DFT results

We ran r2SCAN meta-GGA on Nb4GaC2P in P-6m2 (P = 4.5 GPa) and found that its volume is 13.8 Å³ per atom.